formula  space group  case  functional  remark  result
Mg_Ga substituent at a Ga dangling-bond site with three N back-bonds near the Si₃N₄/polar-GaN interfaces  -  Ga-face GaN(0001)/Si₃N₄, interface no. 1, 0.6 Å on the GaN side  HISS  one site in one model; a metastable level in HSE06; the defect moves or rebonds away from this site; the same calculation in HSE06 missed its lab check  ε(-1/-2) − E_VBM, GaN 3.27 eV
HfO₂ in the tetragonal P42/nmc structure with Nd replacing 6.25% of the cations, charge-balanced by vacancies on 1.56% of the O sites  -  polar-phase (001) in-plane lattice, ε_∥ = 0%, this phase in its lowest-energy epitaxial orientation, single quasirandom Hf₃₀Nd₂O₆₃ supercell  DFT-r2SCAN  the same calculation in r2SCAN+rVV10 missed its lab check; the tetragonal cell is distorted, and is tetragonal only on average  ΔE vs. polar Pca21 film 67.8 meV per formula unit
adsorbed HCO on Mo(110) with preadsorbed CO at 10.7 per nm²  -  simulation cell of 1.12 nm² in the surface plane  rev-vdW-DF2  -  net charge of the adsorbed species by Bader analysis -1.02 e; adsorption-induced work function change 0.00 eV; highest unscaled harmonic adsorbate frequency ω_max 2991 cm⁻¹
cubic Al  Fm-3m, #225  vacancy-mediated migration of iridium, on the Al sublattice, in a pair with one Al vacancy  DFT-r2SCAN  -  μ(Ir) in the lowest-energy state 0 μ_B; relaxation volume in the lowest-energy state -12.0 Å3; shortest Ir-Al distance in the lowest-energy state 2.66 Å
α-cristobalite SiO2(101) with 4.9 single silanols per nm²  -  C atom (in C9H17N2O3Zr; bonded to 3 H and N; one of 4 alike) of the adsorbed product of the step O-Zr(C5H5)(NMe2)2* + O3 → O-Zr(NMe2)2(C5H5O3)* (earlier: ZrCp(NMe2)3 binds at O-H and loses NMe2 as HNMe2), coverage 0.61 per nm²  HSE06 ΔSCF on r²SCAN+rVV10 geometries  its lab check passed, but had no case like this; the product may have lower forms  C 1s core-level binding energy (CLBE, from the surface's pre-adsorption vacuum level, aligned to one measured peak) 290.84 eV
ceria (CeO₂)  -  iron interstitial defect, Δμ_i = 0 for all elements, relative to the elemental phases  DFT-HSE06  a lower state may be missing; an unsure finite-size correction; a hybrid suits this metal reservoir poorly; not checked against measurements  formation energy at the VBM for charge state +6 -7.33 eV
amorphous In-Ga-O with In:Ga = 1:2  -  Ga atom (neighbours O at 1.86, 1.88, 1.89 and 1.89 Å; H at 2.06 Å; nearest metal Ga at 3.13 Å; 2.06 Å from the defect) at an O vacancy with one H 3.7 Å away (charge 0; as H on metal; the missing O was bonded to 3 Ga; the metals nearest to the vacant site are Ga at 1.8 Å, Ga at 1.9 Å, In at 2.7 Å, Ga at 2.9 Å and Ga at 3.8 Å)  HSE06 on r²SCAN geometries  not checked against measurements; a learned potential made the glass; this method's Ga and In couplings were 30 to 70% too small in two measured radicals; the isotropic part lacks core polarization; this form is never the stable one in HSE06  isotropic average Tr(A)/3 of the ⁶⁹Ga hyperfine tensor 153 MHz; ⁶⁹Ga hyperfine tensor principal component with the smallest absolute value 147 MHz; ⁶⁹Ga hyperfine principal value (intermediate in magnitude) 148 MHz; ⁶⁹Ga hyperfine principal value (largest in magnitude) 164 MHz
aqueous cleavage of the In-O bond of In(OH)2(H2O)-OSn(OH)3 (a cluster model of an oxide of In, Ga, Zn or Sn, such as IGZO or ITO) by H2O2 (keeping its O-O bond)  -  3 added explicit waters, c(etchant) = 1 mol/L, via initial addition of the new group to the metal  ωB97M-V/SMD//B3LYP-D4  this method missed its lab check; includes the metal's uptake of water; the metal may hold too few waters; forms with a further bridge, which can be much lower, were left out  electronic energy of the reactant complex relative to the isolated reactants -173.5 kJ mol⁻¹; ΔE_elec (separated reactants → INT, bond intact, new metal-bound group other than H2O) -157.9 kJ mol⁻¹; E_el(TS2, In–O cleavage) − E_el(separated reactants) -116.3 kJ mol⁻¹
ZrSi2  Cmcm  cleavage on the (101) plane, C49 structure, axes c < a < b, a cut that shares one atomic plane's atoms between the two sides, with Si outermost on one side and Zr and Si on the other  DFT-r2SCAN  this cut was chosen for its relaxed work, and a flat one may break fewer bonds  unrelaxed separation energy at an opening displacement of 1.05 Å 2.164 J/m²; unrelaxed separation energy at an opening displacement of 1.4 Å 2.719 J/m²; unrelaxed separation energy at an opening displacement of 1.9 Å 3.229 J/m²; unrelaxed separation energy at an opening displacement of 2.6 Å 3.608 J/m²; unrelaxed separation energy at an opening displacement of 3.6 Å 3.818 J/m²; decohesion energy for complete rigid separation 3.910 J/m²
GaMe3 adsorbed on β-Si3N4(10-10) with 4.5 NH2 and 4.5 NH per nm²  -  molecular adsorption, coverage 0.76 nm⁻²  r²SCAN+rVV10  -  substrate deformation energy E_def,sub 0.33 eV; deformation energy of the adsorbate 0.43 eV; adsorbate-surface interaction energy relative to the deformed fragments -1.97 eV; adsorption energy contribution from nonlocal vdW correlation -0.37 eV
diffusion of the pair of substitutional Si and a vacancy on Rh sites along the Σ3 (112)[1-10] symmetric tilt grain boundary in CsCl-type RhAl  -  -  RPBE  not checked against measurements; the defect's lowest form includes an antisite, and might come apart  segregation energy of the defect from the RhAl lattice interior (negative = trapped at the boundary) -1.46 eV
surface reaction Al(C₂H₅)₃I* → Al(C₂H₅)₂I* + C₂H₅* on η2 CuAl(001) (Al/Cu termination, b < c < a setting)  -  -  r²SCAN+rVV10//rev-vdW-DF2  this method puts whole depositions too far uphill  reaction energy E_rxn, non-interacting separate adsorbates -0.77 eV
transition state of the gas-phase reaction Hf(CH3)2Cp2 + SiCl(OSiH3)3 → Hf(CH3)2CpCl + Si(OSiH3)3(cyclo[CHCHCHCHCH])  -  singlet path, step 2 of 2; second reactant: a molecular model of a chloride; surface modeled: silica  ωB97X-D3(BJ)  -  d(Si–C) for the bond formed by the reaction 1.89 Å; Si-C MBO (bond formed on reaction) 0.82
orthorhombic Si₂N₂O  Cmc2₁, #36  substitutional phosphorus impurity at the silicon site paired with a substitutional aluminum impurity at the silicon site, q = -1, S = 1/2, approximately C1 symmetry  PBEsol on HSE06 geometries  this charge is never the stable one  sum of Al atomic spin populations 0.00 electrons; sum of N atomic spin populations 0.31 electrons; sum of O atomic spin populations 0.21 electrons; sum of P atomic spin populations 0.41 electrons; sum of Si atomic spin populations 0.06 electrons
reaction HfF₄(g) + 3 SiH₃CH₃(g) → HfSi(s) + 2 SiF₂(g) + 3 H₂(g) + 3 CH₄(g), per HfF₄ consumed  -  -  rev-vdW-DF2  this method missed its lab check, putting depositions too far uphill  ΔE_rxn (electronic) 1.64 eV; thermodynamic driving force as ΔG of reaction at 200 °C, each gas at 1 bar -0.54 eV; thermodynamic driving force as ΔG of reaction at 300 °C, each gas at 1 bar -0.98 eV; thermodynamic driving force as ΔG of reaction at 400 °C, each gas at 1 bar -1.43 eV
aluminum nitride (AlN)  -  hydrogen interstitial defect paired with a substitutional titanium impurity at the aluminum site, charge -2, spin 1, about Cs symmetry, nucleus: Al with 4 N at 1.82 to 1.91 Å, 3.07 Å from the atom with the most spin, mean of 2 alike  DD-PBE0 on HSE06 geometries  -  ²⁷Al nuclear quadrupole coupling constant (NQCC) -4.48 MHz; Voronoi spin population of the atom 0.010 electrons
fluorinated ZnO(10-10) surface of wurtzite, 11.9 F per nm²  -  surface Zn atom (bonded to O and 2 F, and to N of the adsorbate; 0.1 Å below the adsorbate-free surface's top heavy atom) beside intact adsorbed SiMe3(NMe2), surface coverage 0.75 nm⁻²  HSE06 ΔSCF on r²SCAN+rVV10 geometries  its lab check passed, but had no case like this; the surface is metastable, as it has a lower form; its calibration, in a metal, may not carry over; a bond of the surface opens  Zn 2p3/2 core-level binding energy (CLBE, from the surface's pre-adsorption vacuum level, aligned to one measured peak) 1028.74 eV
bulk BAs (F-43m) in which Ge substitutes for 3.12% of the As (N_Ge = 1.1×10²¹ cm⁻³)  -  periodic dopants in charge state q = 0, undoped lattice parameters from r2SCAN, w/o SOC  DFT-r2SCAN  not checked against measurements  hole–dopant scattering potential (rms matrix element × cell volume) for states 0.66 Å⁻¹ apart and 0.48 eV from the band edge 56 eV Å³
amorphous In-Ga-Zn oxide (In:Ga:Zn = 1:3:2)  -  In atom (bonded to 6 O; to 5 O without the defect; 2.75 Å from the defect) at interstitial H (charge -1; as a hydroxyl; nearest metals Ga at 2.4 Å, Ga at 2.7 Å, Ga at 2.7 Å, In at 2.7 Å and In at 2.8 Å)  HSE06 on r²SCAN geometries  such values missed their lab check, which had only other elements; a learned potential made the glass; metals trap two of the electrons, and in HSE06 such forms are almost never as stable as charge +1  C_Q(¹¹⁵In) 244 MHz
4H-SiC  -  substitutional vanadium impurity at the silicon site paired with a substitutional phosphorus impurity at the carbon site, 4H polytype, charge +1, spin 1/2, on the quasi-cubic site of C and the quasi-cubic site of Si, about Cs symmetry, nucleus: Si with 4 C at 1.86 to 1.89 Å, 3.22 Å from the atom with the most spin, mean of 2 alike  PBEsol on HSE06 geometries  the isotropic part lacks core polarization  ²⁹Si Fermi contact term -10.8 MHz; axial component b of the ²⁹Si hyperfine tensor (A∥ = a + 2b) -0.92 MHz
corundum (Al₂O₃)  -  substitutional technetium impurity at the aluminum site, net spin moment: 2 μB for charge +2, 3 μB for charge +1  DD-r²SCAN  such values missed their lab check  E_rel (q = +2, from the q = +1 geometry) 1.15 eV; Huang–Rhys factor on the q = +2 potential energy surface, starting from the q = +1 structure 14; ħΩ (charge +2, +2/+1 configuration coordinate) 74 meV; E_rel (q = +1, from the q = +2 geometry) 1.30 eV; Huang–Rhys factor on the q = +1 potential energy surface, starting from the q = +2 structure 15; ħΩ (charge +1, +2/+1 configuration coordinate) 77 meV
non-crystalline In–Ga–Zn oxide with [In]:[Ga]:[Zn] = 1:4:1  -  Ga atom (bonded to 4 O; 3.90 Å from the defect) at an O vacancy (charge +2; the missing O was bonded to 1 In, 1 Ga and 1 Zn; nearest metals Zn at 2.2 Å, In at 2.4 Å, Ga at 2.7 Å, Ga at 3.2 Å and Ga at 3.8 Å)  DFT-r2SCAN  not checked against measurements; a learned potential made the glass; without the cell's charged background, about 0.2 eV higher per unit of positive charge; with the core hole its sign may differ  initial-state Ga 1s core-level binding energy shift relative to the Ga average in the defect-free film -0.12 eV; initial-state contribution to the Ga 1s binding energy shift, referenced to the same atom with no defect present -0.17 eV
Zr at the coincidence interface of Rh(111) with β-Si3N4(0001)  -  one solute atom per 1.56 nm², matched at 25:3 surface cells, rotated by 30°, Si3N4 strained by 2% and 2%  RPBE  the same calculation in r2SCAN missed its lab check; an idealized interface, with no sites tried inside the Si3N4; the fracture surfaces are metastable; includes a transfer of charge that parted faces wouldn't have  free-surface minus interface segregation energy per solute atom (Rice-Wang, negative = embrittling), with the solute on the Si₃N₄ fracture surface 1.11 eV
reaction Ru(C6H6)(chd)* → Ru(cyclo[CH2CHCHCHCHCH])(C6H6)* + H* on Al-terminated RuAl(100) precovered with 1.9 CH3CH(CH2)CH3 per nm²  -  1.61 nm² cell, chd: 1,3-cyclohexadiene  r²SCAN+rVV10//rev-vdW-DF2  the same calculation in rev-vdW-DF2 missed its lab check on clean surfaces' barriers  E_a from the adsorbed reactant 0.95 eV; E_TS − E(gas-phase reactant) 0.28 eV